crystal  symmetry  system  method  remark  result
tetragonal ScNbMn$_{2}$  P4/mmm  -  rev-vdW-DF2  -  D(E) averaged from about 0.2 eV below to about 0.2 eV above E$_{F}$ 1.120 states/eV per atom; Fermi-surface average of v$_{F}$ 2.936 10⁵ m/s; electron spin polarization in an energy window around E$_{F}$ -63.38 %; largest atomic spin magnetic moment 0.863 μB
rhombohedral rhenium diboride (ReB$_{2}$)  R$\bar{3}$m  +0.8% equibiaxial strain in (10$\bar{1}$0)  DFT (LDA)  -  D(E) averaged from about 0.2 eV below to about 0.2 eV above E$_{F}$ 0.291 states/eV per atom
BaMg6Al2  P4/mmm  -  DFT (PBEsol)  doubtful  D(E) averaged from about 0.2 eV below to about 0.2 eV above E$_{F}$ 0.467 states/eV per atom
orthorhombic Sn$_{2}$Pb$_{3}$Si$_{3}$  Cmm2  -1% equibiaxial strain in (001)  hybrid DFT (HSE06)  -  D(E) averaged from about 0.2 eV below to about 0.2 eV above E$_{F}$ 0.088 states/eV per atom; E$_{strained}$ − E$_{unstrained}$ 1.464 meV atom⁻¹; direction-averaged in-plane stress σ$_{ip}$ (positive for tension) -0.790 GPa